When a pair made of a substitutional platinum impurity and hydrogen in an interstitial position in diamond cubic Si (space group Fd-3m) (charge -1, C1 but nearly Cs symmetry, local vibrational mode: the 3rd highest of 3, a bend or wag of H across its bond to Pt) is calculated with r²SCAN (remark: the ground state's spin is unsure), the isotope shift of the harmonic wavenumber (³⁰Si in place of ²⁸Si at a nearby Si) is -1.2 cm-1. We ran r²SCAN on a pair made of carbon incorporated on the oxygen sublattice and hydrogen in an interstitial position in baddeleyite-type HfO2 (charge +1, at a 3-fold site of O, C1 symmetry, local vibrational mode: the 2nd highest of 3, a bend or wag of H across its bond to C) and found that its isotope shift of the harmonic wavenumber (D in place of the defect's H) is -349.3 cm-1, its harmonic H/D wavenumber ratio (D in place of the defect's H) is 1.342, its isotope shift of the harmonic wavenumber (¹³C in place of ¹²C at the defect's C) is -2.7 cm-1 and its isotope shift of the harmonic wavenumber (¹⁸O in place of ¹⁶O at an O 1.53 Å from the defect's C) is -3.4 cm-1. We ran r²SCAN on a pair made of phosphorus incorporated on the silicon sublattice and hydrogen in an interstitial position in 4H-SiC (space group P63mc) (4H polytype, charge 0, Cs symmetry, local vibrational mode: the highest of 5) and found that its isotope shift of the harmonic wavenumber (D in place of the defect's H) is -434.9 cm-1 and its harmonic H/D wavenumber ratio (D in place of the defect's H) is 1.377.